Calculated properties

According to r2SCAN, rhombohedral TlSbF6 (R-3) has a magnetic moment per atom of 0.00 μB per atom.
According to r²SCAN+U, Sr9Fe5WO21 (Cm) (remark: the crystal is unstable) has an O2 release energy of 1.50 eV per molecule.